pristine Mo(110), reaction Ru(EtCp)2 → C14H17Ru* + H* (by C-H scission; Ru(EtCp)2 = bis(ethylcyclopentadienyl)ruthenium) at a full inhibitor layer of bis(dimethylamino)dimethylsilane (bound by SiMe2(NMe2)2 → SiC6H17N2* + ½ H2; 2.0 per nm²), 1.54 nm² surface unit cell by r²SCAN+rVV10 (remark: an unconfirmed saddle; the inhibitors move aside, over an unknown barrier) -> Bader atomic charge of the Mo atom taking part in the reaction, at the transition state 0.17 e, Bader atomic charge of the C atom taking part in the reaction, at the transition state -0.28 e, Bader atomic charge of the H atom taking part in the reaction, at the transition state -0.12 e
bare W(110), reaction MoO2(acac)2 → MoO2(acac)* + acac* (MoO2(acac)2 = bis(acetylacetonato)dioxomolybdenum), 1.48 nm² cell by r²SCAN+rVV10 (remark: other bonds change too) -> Bader atomic charge of the Mo atom taking part in the reaction, at the transition state 1.32 e